Computed values

| formula | symmetry | case | theory | remark | result | measured |
|---|---|---|---|---|---|---|
| MnNi2Zn | Fm-3m, no. 225 | neutral nickel-site vacancy (VNi), calculated in a cell of 32 atoms | PBEsol+DMFT | - | largest lasting magnetic moment of any d shell in the paramagnetic regime 3.589 Bohr magnetons; highest instantaneous on-site magnetic moment of the d electrons 3.718 Bohr magnetons | - |
| CaScCu2Ge2 | P-3m1, no. 164 | (11-20) facet, 4.2 Å thick layer | GGA-PBEsol | - | near-Fermi-level density of states (DOS, window half-width ≈ 0.2 eV) 0.698 states/eV per atom | - |
| scheelite-type LiScF4 | - | (001) facet, 5.0 Å thick layer | GGA-PBEsol | - | EA 2.33 eV | - |
| BaPbTiSnO6 | Pmmm, no. 47 | - | GGA-PBEsol | doubtful: the cell and its end members may not have kept one structure | mixing energy relative to Ba2TiSnO6 and Pb2TiSnO6 in the P4/mmm structure 1.066 meV per atom | - |
| Ga4N3P | Pmn21, no. 31 | neutral nitrogen-site vacancy (VN) (site 2 of 2), 32-site supercell, all Δμ = 0 relative to the elemental phases | GGA-PBEsol | - | formation enthalpy 2.53 eV | - |
| kesterite Cu2ZnGeS4 | I-4, no. 82 | silver incorporated on the zinc sublattice (AgZn), 1 in every 4 substituted | HSE | doubtful: it includes the strain energy of another functional's geometry | substitutional energy 2.29 eV | - |
| KBr3 | R-3m, no. 166 | chlorine incorporated on the bromine sublattice (ClBr) (2-fold site), 1 in every 24 substituted | MACE-MPA-0 (machine-learned potential) | - | substitutional energy 0.18 eV | - |
| BaSiTe3 | P-1, no. 2 | (010) facet, 7.7 Å thick layer | HSE | - | computed lowest direct band-gap energy E_dir 2.033 eV | - |
| Ti4Ir7Si6 | Im-3m | Nb substituting for Ti, 1 in 8 | r²SCAN | - | substitutional energy 1.27 eV | - |
| Mg2Hf2Pt4Sb3As | C2 | - | mBEEF | doubtful: it includes the strain energy of another functional's geometry | formation energy -1.01 eV/atom | - |
| rock-salt BaPo | - | - | SCAN+rVV10 | - | conduction-band effective mass 0.36 mₑ | - |
| Au4In | C2/m | neutral Kr interstitial, 30-atom cell | HSE | - | near-Fermi-level density of states (DOS, window half-width ≈ 0.4 eV) 0.219 states/eV per atom | - |
| SrZnO2 | P3121, no. 152 | - | GGA-PBEsol | - | K0 101 GPa | - |
| MgBeCd2Te4 | Cm, no. 8 | (010) facet, 6.6 Å thick layer | GGA-PBEsol | - | valence band maximum below the vacuum level 5.37 eV | - |
| CrP4 | - | (001) film, about 11 Å thick, with Sb for the outermost P | DFT-LDA | - | computed VBM–CBM gap 0.00 eV | - |
| Rb2NiS2 | - | (010)-cut slab, film thickness ~11 Å, plane indexed on the ordered lattice, O replacing the outermost S atoms | HSE | - | EA 1.94 eV | - |
| Heusler MnCo2Si | - | hafnium incorporated on the cobalt sublattice (HfCo), 1 in every 16 substituted | SOGGA11 | doubtful: it includes the strain energy of another functional's geometry | substitutional energy 1.50 eV | - |
| TiRh2Si | I4/mmm, no. 139 | (100) facet, 3.9 Å thick layer | r²SCAN | - | surface energy γ 2.19 J/m2 | - |
| Mg2Pb3S3Se2 | R-3m, no. 166 | - | GGA-PBEsol | - | atomic volume 23.5 Å3/atom | - |
| HfZrPd2Ge4 | P4mm, no. 99 | - | vdW-DF | - | near-Fermi-level density of states (DOS, window half-width ≈ 0.4 eV) 0.538 states/eV per atom | - |
| Fe2Ir4GaAl | P4/mmm, no. 123 | neutral gallium-on-iridium antisite (GaIr), calculated in a cell of 32 atoms | GGA-PBEsol | - | near-Fermi-level density of states (DOS, window half-width ≈ 0.4 eV) 0.823 states/eV per atom; degree of spin polarisation around EF -59.14 %; total spin moment per cell 31.57 Bohr magnetons; largest atomic spin magnetic moment 3.080 Bohr magnetons | - |
| Mg5Au4Ge | P4/mmm, no. 123 | (110) facet, 9.2 Å thick layer | r²SCAN | - | near-Fermi-level density of states (DOS, window half-width ≈ 0.2 eV) 0.343 states/eV per atom | - |
| AgCu2PS4 | Pmn21, no. 31 | nickel incorporated on the silver sublattice (NiAg), 1 in every 4 substituted | PBEsol+DMFT | - | largest lasting magnetic moment of any d shell in the paramagnetic regime 0.917 Bohr magnetons; highest instantaneous on-site magnetic moment of the d electrons 1.045 Bohr magnetons | - |
| AgTl2CrCl6 | C2/m, no. 12 | (010) facet, 10.3 Å thick layer | HISS | - | EA 4.36 eV | - |
| TeSe3O | P1, no. 1 | - | GGA-PBEsol | - | unit-cell parameter a 7.663 Å; cell length b 9.959 Å; c lattice constant 9.995 Å | - |
| TiIn2 | Cmmm, no. 65 | (010) facet, 13.1 Å thick layer | GGA-PBEsol | - | E_vac − EF 3.99 eV | - |
| Ta3NbTi2C6 | P3m1, no. 156 | neutral titanium-site vacancy (VTi) (site 1 of 2), 48-site supercell, all Δμ = 0 relative to the elemental phases | r²SCAN | - | formation enthalpy 6.60 eV | - |
| Ga3AlP2Sb2 | P3m1 | (11-20) surface, 10.2 Å film | rMS-RPBEl | - | computed lowest direct band-gap energy E_dir 1.047 eV | - |
| Sc4PdAg3 | P4/mmm | neutral Ag-on-Sc antisite (8-fold site), 32-atom cell | r²SCAN | - | average outward displacement of the defect's nearest neighbors 0.008 Å; greatest distance moved by any host atom 0.078 Å | - |
| LaSF | P63/mmc | neutral F vacancy, 24-atom cell | DD-r²SCANH | doubtful: the moment doesn't fit the electron count, so bands are partly filled on this k-mesh | computed largest gap near EF 2.388 eV; computed electronic gap between occupied and empty levels 0.000 eV; total spin moment per cell 0.750 Bohr magnetons; largest atomic spin magnetic moment 0.092 Bohr magnetons | undoped LaSF (tetragonal, PbFCl type, P4/nmm): optical gap = 3.0 eV (diffuse reflectance) |
| Hf2PSe | R3m | (11-20) surface, 3.6 Å film | HSE | - | computed VBM–CBM gap 0.00 eV | - |
| ZrSSe | P3m1, no. 156 | arsenic incorporated on the selenium sublattice (AsSe) (site 5 of 5), 1 in every 15 substituted | r²SCAN+D3(BJ) | - | unit-cell parameter a 3.723 Å; c lattice constant 29.92 Å; average bond length at the dopant site (3 nearest neighbors) 2.658 Å; change in cell volume per atom -0.705 % | - |